gaseous SbBr2, name: antimony dibromide
functional: r2SCAN-D4//ωB97X-D3(BJ)
remark: not checked against measurements; a ground state's spin is unsure
electron affinity (adiabatic): 1.99 eV
anion VDE: 3.37 eV

amorphous indium gallium zinc oxide with an atomic ratio of In:Ga:Zn = 2:1:1, In atom (bonded to 6 O at 2.10 to 2.31 Å), defect-free, quenched sample 6
functional: r2SCAN with semicore states
remark: such values missed their lab check, which had only other elements; a learned potential made the glass
¹¹⁵In quadrupolar coupling constant C_Q: 144 MHz

antipolar orthorhombic (Pbca) Hf0.5Zr0.5O2 with Al on 12.5% of the cation sites, Si on 6.25% of the cation sites and compensating vacancies on 3.12% of the O sites, stress-free, one quasi-random Hf13Zr13Al4Si2O62 cell
functional: DFT-LDA
remark: not checked against measurements
smallest of the three pseudocubic lattice parameters: 4.908 Å
intermediate axis length of the pseudocubic unit cell: 5.010 Å
longest pseudocubic lattice parameter: 5.108 Å

gaseous ZnCl2(OH2), name: aquadichlorozinc
functional: ωB97M-V//ωB97X-D3(BJ)
Zn 4s weight in the excess-electron MO of the fragmented anion: 57 %
Cl 3p weight in the excess-electron MO of the fragmented anion: 23 %
excess-electron orbital weight outside the occupied shells of the isolated atoms (dissociated anion): 16 %
r.m.s. radius of the captured electron's orbital in the anion after dissociation: 2.0 Å

gas-phase dissociation NiF(acac) → NiF + acac, acac: acetylacetonato
functional: PBE0-D3(BJ)//ωB97X-D3(BJ)
remark: not checked against measurements
energy required to break the bond at T = 0 K: 4.35 eV

H-terminated Si(110) (apart from the reaction site), band of the Ge-H stretch of GeH bonded to Ge and two Si (one mode per cell) at the reacting site after the step Si2H6(g) → Si2H5* + H* (at two bonded surface atoms (bare Ge and bare Ge)), 1.3 nm² cell
functional: r2SCAN+rVV10
remark: not checked against measurements; this method's intensities are noisy on Si and Ge, and weak ones by twofold or more; the product may have lower forms
IR intensity per cell with the field normal to the surface: 11 km/mol

H-terminated Si$_{0.5}$Ge$_{0.5}$(100)-(2×1) (one H per dimer atom), O atom (in C4H12HfO4; bonded to C and Hf; O-C 1.40 Å, O-Hf 1.92 Å; one of 2 alike) of reacted Hf(OMe)4 (inserted into a surface Ge-Si bond), coverage 0.82 per nm²
functional: PBEsol ΔSCF on r2SCAN+rVV10 geometries
remark: not checked against measurements; one random arrangement of the alloy; other products may be lower
ΔBE(O 1s) vs. O bonded to C and Hf in Hf(OMe)4(g): -0.43 eV

the Mo-terminated A15 Mo3Al(001) / 4 atomic planes of hcp Ru(0001) / Mo-terminated A15 Mo3Al(001) junction, listed from the bottom up, matched at 4:15:4 surface cells, strained by up to 2.3%, each crystal's close-packed rows turned from the last one's by 14° then 14°
functional: LAK + Landauer transport
remark: the same calculation in r2SCAN missed its lab check on sharp joins of pure metals; an idealized interface; a layer is distorted or partly rebuilt; a lower structure may exist
specific resistance: 3.52 fΩ m²
electron reflection coefficient R (mean): 66.7 %
Landauer conductance per unit area: 0.1892 ×10¹⁵ S/m²

Nb lattice-matched in-plane to an Ag(110) substrate
functional: rev-vdW-DF2
remark: the same calculation in r2SCAN+rVV10 missed its lab check on wetting
incremental formation energy per atom of layer 1 vs. unstrained bulk metal (negative values indicate wetting): 2.03 eV
formation energy per atom of monolayer 2 relative to the unstrained bulk metal: -0.20 eV
formation energy per atom of monolayer 3 relative to the unstrained bulk metal: -0.01 eV
γ(1 ML/substrate) − γ(bare substrate), with μ$_{metal}$ = E$_{bulk}$: 2.73 J/m²
energy of the substrate-capped first monolayer relative to the uncapped overlayer, per film atom: -0.84 eV

4H-carborundum, $\mathrm{Li_{C}}$, 4H polytype, quasi-cubic (k) C site, charge -1, Li relaxed off the site, like an interstitial beside a vacancy, no free-carrier scattering, 1e20 defects/cm³, averaged over directions
functional: HSE06 (partly with r2SCAN force constants) + T-matrix and Boltzmann transport
remark: the same calculation in r2SCAN missed its lab check on dopants that give free carriers; the defect's scattering is probably a little low; from a small supercell, whose images affect the defect strongly
κ$_L$ at 200 K: 363 W/m·K
κ$_L$ at 400 K: 152 W/m·K
κ$_L$ at 600 K: 103 W/m·K

gaseous CMe, name: methylcarbon
functional: ωB97M-V//ωB97X-D3(BJ)
multiplicity of the most stable spin state: 2

amorphous organosilica (SiCOH) with a quarter of its siloxane linkages replaced by Si-CH$_2$-Si (represented by Si$_{32}$C$_{16}$O$_{48}$H$_{32}$), one CO molecule, at one cell's lowest site, centred 2.8 Å from the nearest atom of the undisturbed glass, closest contact O to H 2.82 Å, at rest
functional: r2SCAN+rVV10
remark: the glass is a bond-switching model
net AIM charge on the molecule: -0.01 e
bond distance within the molecule: 1.137 Å
largest shift in position of a host atom: 0.11 Å
glass deformation energy E$_{def}$: 0.00 eV

the gas-phase dissociative electron attachment e⁻ + In(tBu)3 → In(tBu)2 + tBu⁻
functional: PBE0-D3(BJ)//ωB97X-D3(BJ)
remark: not checked against measurements
E$_{th}$ (thermochemical, 0 K): 2.13 eV

isolated slab with 8 metal-atom layers built from bulk ferroelectric Pca21 Hf$_{0.5}$Zr$_{0.5}$O$_2$ in the (011) orientation, polar axis c, Hf and Zr in alternate planes, with 2 H2O taken up on each face and 1 × (H⁺ taken off on the positive face and H⁺ added on the negative face) per 37 Å² cell
functional: one-shot HSE06 on r2SCAN+rVV10 orbitals and geometries
remark: not checked against measurements; sensitive to the arrangement of H; the k-mesh can miss a band edge
ionization energy at the positive polar face: 7.95 eV
ionization potential (IP) of the negative polar face: 6.58 eV
electron affinity (EA) on the face with positive polarisation charge: 2.39 eV
P− surface electron affinity: 1.03 eV
theoretical bandgap (counting any surface states): 5.56 eV

RhHCl₂* + H* → RhCl₂* + H₂* step on the (110) surface of RhAl with mixed Al/Rh termination
functional: rev-vdW-DF2
remark: this method puts whole depositions too far uphill
reaction energy at infinite separation of the adsorbed species: 0.16 eV

gallium mononitride, $\mathrm{F_{N}}$–$\mathrm{Sn_{Ga}}$ pair, charge +1, atom: Sn with 3 N at 2.12 Å and 1 F at 2.75 Å, part of the defect
functional: HSE06 ΔSCF on r2SCAN geometries
remark: such values missed their lab check, which had only other elements
ΔE$_B$(Sn 3d) relative to Sn_Ga (q = +1): -1.13 eV